Formula, System, Method, Remark, "log10 of the net rate per site in s⁻¹ at 250 °C, ignoring competing reactions", "log10 of the net rate per site in s⁻¹ at 400 °C, ignoring competing reactions", "log10 of the net rate per site in s⁻¹ at 550 °C, ignoring competing reactions"
amorphous SiO2 film surface with an areal OH density of 4.1/nm², "reaction O-[C5H10F3Si]* + MoCl5 → O-MoCl4* + [C5H10F3Si]Cl at a full inhibitor layer of (dimethylamino)dimethyl(3,3,3-trifluoropropyl)silane (bound by SiMe2(C2H4CF3)(NMe2) + H* → SiC5H10F3* + C2H7N; 2.1 per nm²), surface cell area 1.45 nm², p = 10 Pa", transition-state theory on r²SCAN+rVV10, not checked against measurements; one patch of a glass that a learned potential made; the slab has a lower form; with estimated vibrations, -16.8, -13.2, -10.9